DFT results

Task: estimate the r²SCAN+rVV10 result for a (101) slab of rhodium(IV) oxide (RhO2) (Pnma).
Answer: E_vac − EF 6.55 eV

Task: estimate the r²SCAN+rVV10 result for Sn2Si15 (P222_1).
Answer: formation energy 0.05 eV per atom

Task: estimate the r2SCAN result for Ti3GeO8 (P4_122).
Answer: K0 196 GPa

Task: estimate the r2SCAN result for SrLa2Rh4As4 (Pmmm).
Answer: K0 102 GPa

Task: estimate the r²SCAN+rVV10 result for Ag3AuTe2 (I4_132).
Answer: mean specific surface energy of the Wulff polyhedron 0.48 J/m², Wulff shape flatness 1 and elongation of the equilibrium crystal habit 1

Task: estimate the r2SCAN result for RhPt3Si2 (P-4m2).
Answer: average volume per atom 15.1 Å³/atom

Task: estimate the r2SCAN result for NdVO3 (Pnma).
Answer: formation energy -3.24 eV per atom

Task: estimate the r2SCAN result for Zn4PSe2I (I-42m).
Answer: ρ 5.00 g/cm^3, E_hull (compound itself excluded from the hull) 18 meV per atom and E_coh per atom 2.58 eV per atom

Q: What does HSE06 give for Al3Se2S (C2/m)?
A: The calculated band gap is 2.52 eV.

Q: What does G₀W₀@r²SCAN, with the vacuum from r²SCAN give for ScAl3O6(010) surface (Pna2_1) (remark: a learned potential puts a cut that couldn't be used 0.37 J/m² lower)?
A: The ionisation potential of the most stable crystal face from one-shot GW is 10.42 eV and the EA (G0W0, most stable surface) is 1.95 eV.

Task: estimate the r2SCAN result for the (010) surface of YThSi2 (Cmcm).
Answer: surface energy 1.35 J/m²

Task: estimate the r²SCAN+rVV10 result for MnBeZn4In12Sn6Sb24 (P1).
Answer: modulus of rigidity 24 GPa and E 62 GPa